| Compound | Space group | Case | Theory | Remark | Result |
|---|---|---|---|---|---|
| alpha-Al2O3 | R-3c | Mg on Al's site next to a vacancy of O, net spin 0 μB at charge +1 and 1 μB at charge 0 | DD-r²SCAN | - | mass-weighted displacement ΔQ between the charge states (+1/0) 1.81 amu^½ Å; largest displacement of an atom between the charge states (+1/0) 0.20 Å |
| interstitial H near the pseudomorphic In0.5Ga0.5As/InP(001) interface | - | distance 3.1 Å into In0.5Ga0.5As from interface 1, bonding: 1 As at q = +1, 1 Ga at q = -1 | HSE | one site in one model; a metastable level; this method missed its lab check; includes rebonding | mass-weighted displacement ΔQ between the charge states (0/-1) 11.4 amu^½ Å |
| wurtzite ZnO | P63mc | Ni on Zn's site, net spin 3 μB at charge +1 and 2 μB at charge 0 | r²SCAN | - | mass-weighted displacement ΔQ between the charge states (+1/0) 1.61 amu^½ Å; largest displacement of an atom between the charge states (+1/0) 0.18 Å |
| interstitial-type O defect near the boundary of non-crystalline HfO2 on non-crystalline InGa3Zn2O8 | - | 1.1 Å into amorphous InGa3Zn2O8 from interface 1, bonded to 1 Hf + 1 O at charge +2 and to 1 Ga + 1 Hf + 1 In at charge -2 | HSE | one site in one model; includes a wider rearrangement of the stack; not converged with the cell's size; this method missed its lab check; includes rebonding | mass-weighted displacement ΔQ between the charge states (0/-2) 35.9 amu^½ Å |
| β-silicon nitride | - | H interstitial complexed with substitutional O on the N site (H(i)–O(N)), on N bonded to 3 Si at 1.74 Å on average, magnetization 0 μB per cell at charge -2 and 1 μB per cell at charge -3, not the lowest-energy form at charge -2 | DD-r²SCAN | it has rearranged away from the named sites; one charge is never the lowest (negative U); the pair isn't bound at some charges | mass-weighted displacement ΔQ between the charge states (-2/-3) 2.42 amu^½ Å; largest displacement of an atom between the charge states (-2/-3) 0.24 Å |
| Ga vacancy (V_Ga) near the heterojunction of pseudomorphic Al0.25Ga0.75N with GaN(0001) | - | in GaN, 3.6 Å from interface 1 (GaN (0001), Ga face, against Al0.25Ga0.75N), 4 N neighbours | HSE | one site in one model; the defect moves or rebonds away from this site; this method missed its lab check; includes rebonding | mass-weighted displacement ΔQ between the charge states (+3/0) 11.7 amu^½ Å |
| zinc-blende CdTe | F-43m | Ta on Cd's site, net spin 0 μB at charge +3 and 1 μB at charge +2 | DD-r²SCAN | - | mass-weighted displacement ΔQ between the charge states (+3/+2) 3.68 amu^½ Å; largest displacement of an atom between the charge states (+3/+2) 0.09 Å |
| hafnium oxide | Pca2_1 | substitutional Mg on the Hf site (MgHf), M_tot = 0 μ_B at q = 0, M_tot = 1 μ_B at q = -1 | DD-r²SCAN | one charge is never the lowest (negative U) | mass-weighted displacement ΔQ between the charge states (0/-1) 5.85 amu^½ Å; largest displacement of an atom between the charge states (0/-1) 0.93 Å |